Simulation summary

At the hybrid DFT (HSE06) level, HfTiVSi2Ge in Pmmn (remark: doubtful: the cell and its end members may not have kept one structure) shows a mixing energy relative to Ti2VSi2Ge and Hf2VSi2Ge in the Cmmm structure of 11.33 meV atom⁻¹.